Computed values

Sc2PdCuGa4 (Amm2) by DFT-r2SCAN => phonon energy below which half of the resistivity at 77 K lies 14 meV